First-principles data

Pd3Sn2As in Cmc21 / r2SCAN / magnetic moment: 0.00 μ_B/atom
RaNb8O14 in Pbam / r2SCAN / magnetic moment: 0.00 μ_B/atom
RbSrNb2O6 in P4/mmm / r2SCAN+rVV10 / magnetic moment: 0.00 μ_B/atom
Hf2Al3C4 in P63/mmc / r2SCAN / magnetic moment: 0.00 μ_B/atom
BaGe2O5 in C2/c / r2SCAN / magnetic moment: 0.00 μ_B/atom
tetragonal γ-LiAlO2 / r2SCAN / magnetic moment: 0.00 μ_B/atom
RbAgPS3 in P-1 / r2SCAN / magnetic moment: 0.00 μ_B/atom
Ca2CuNiN2 in Pmmm / r2SCAN / magnetic moment: 0.00 μ_B/atom
Ca4RhIn in P-1 / r2SCAN / magnetic moment: 0.00 μ_B/atom
Y2AuAl in Fm-3m / r2SCAN / magnetic moment: 0.00 μ_B/atom
In8SiO14 in Pmc21 / r2SCAN / magnetic moment: 0.00 μ_B/atom
TiW2O8 in C2/m / r2SCAN+rVV10 / magnetic moment: 0.00 μ_B/atom
perovskite CaTiO3 in Pnma / PBE0 / magnetic moment: 0.00 μ_B/atom
NaAu4Ga2 in P21/c / r2SCAN / magnetic moment: 0.00 μ_B/atom
CdI2-type MgI2 in P-3m1 / HSE06+D3 / magnetic moment: 0.00 μ_B/atom
NbMo3 in Fm-3m / r2SCAN / magnetic moment: 0.00 μ_B/atom
bct Sn in I4/mmm / r2SCAN+rVV10 / magnetic moment: 0.00 μ_B/atom
Pd2AgAu in R3m / r2SCAN / magnetic moment: 0.00 μ_B/atom
ZrNiGa in P-62m / r2SCAN / magnetic moment: 0.00 μ_B/atom
RbAlP in C2/m / r2SCAN+rVV10 / magnetic moment: 0.00 μ_B/atom
K3Ge3N5 in P-1 / r2SCAN / magnetic moment: 0.00 μ_B/atom
Zr4AlC3 in P63/mmc / r2SCAN / magnetic moment: 0.00 μ_B/atom
RbLa3Se4 in P63/mmc / r2SCAN+rVV10 / magnetic moment: 0.00 μ_B/atom
Sc4AsTe3 in Pm-3m / r2SCAN / magnetic moment: 0.00 μ_B/atom
NOF in P212121 / r2SCAN+rVV10 / magnetic moment: 0.00 μ_B/atom
Ga4GeTe3 in Pm-3m / r2SCAN+rVV10 / magnetic moment: 0.00 μ_B/atom
chalcopyrite ZnGeSb2 / r2SCAN / magnetic moment: 0.00 μ_B/atom
mu-W6Fe7 / r2SCAN / magnetic moment: 0.00 μ_B/atom
LaGe in Cmcm / r2SCAN / magnetic moment: 0.00 μ_B/atom
Ga2SiS in I-42d / r2SCANh / magnetic moment: 0.00 μ_B/atom
Ti3VS6 in R-3 / r2SCAN / magnetic moment: 0.00 μ_B/atom
forsterite (Mg2SiO4) in Pnma / r2SCAN+U / magnetic moment: 0.00 μ_B/atom